Computed values

formula	symmetry	case	measured	functional	result
Sn5GeSi2	I-42m	-	-	r²SCAN	formation energy referenced to the P-4m2 phases of Ge3Si and Sn3Si 8.312 meV/atom
Zn4SnSiO8	I-4	indium-for-zinc substitution (In_Zn), on 1 of 8 sublattice sites	-	GGA-PBEsol	substitutional energy 0.80 eV
W	Im-3m	(110) surface, 11.2 Å film	work function = 5.26 eV (single crystal, (110) face)	GGA-PBEsol	vacuum work function 4.84 eV
TaNbN2	P-6	-	-	MACE-MPA-0 (machine-learned potential)	cell volume per atom 11.3 Å3/atom